Calculations on ZnO (space group P63mc) doped with 2.6×10²¹ cm⁻³ Bi (6.25% of the Zn sublattice) (periodically repeated neutral dopants, lattice constants fixed at the undoped r2SCAN values, no SOC) with HSE06 on r²SCAN geometries (remark: this method missed its lab check) yield a rigid-band optical mass m*_opt along c of the undoped crystal at matched electron density of 0.538 mₑ and a m*_opt ⊥ c (undoped host, rigid bands, same n) of 0.557 mₑ.
With TASK on r²SCAN geometries, we obtain for Br-doped wurtzite CdSe (P6₃mc) with 6.25% of the Se sites replaced by Br (1.1×10²¹ cm⁻³) (ordered neutral dopants, r2SCAN+rVV10 lattice parameters of the pristine host, spin-orbit coupling neglected) (remark: the same calculation in HSE06 missed its lab check) a rigid-band optical mass m*_opt along c of the undoped crystal at matched electron density of 0.441 mₑ and a m*_opt ⊥ c (undoped host, rigid bands, same n) of 0.492 mₑ.